* alpha-quartz SiO2 (P3221), P on O's site, net spin 1 μB at charge +2 and 2 μB at charge +1, in a metastable form at charge +2: r2SCAN meta-GGA (remark: it has rearranged away from the named sites; the spin is unsure; a lower electronic state was found; one vibration describes it poorly; from an extrapolated curve; such values missed their lab check) Huang Rhys factor (charge +2, from the geometry of charge +1) 48